## TaAl3 in I4/mmm, D022 structure, in compression along [110], other stresses relaxed
r²SCAN results
remark: not checked against measurements; approximate; only a few wavevectors were tested
true stress at the onset of the first instability (soft phonon mode): 74.5 GPa
nominal compressive strain at the onset of instability: 12.9 %

## tetragonal zirconium trialuminide in I4/mmm, D0₂₃, [001] uniaxial tensile stress, other stress components relaxed to zero
r²SCAN results
remark: not checked against measurements; approximate; only a few wavevectors were tested
true stress at the onset of the first instability (soft phonon mode): 20.4 GPa
relative elongation ΔL/L_0 at the first loss of stability: 14.5 %

## cubic potassium tantalate in Pm-3m, cubic perovskite structure, relaxed shear deformation along [110] on (001)
r²SCAN results
remark: not checked against measurements; approximate; only a few wavevectors were tested
true stress at the onset of the first instability (soft phonon mode): 4.11 GPa
critical engineering shear strain γ_c for the first lattice instability: 3.8 %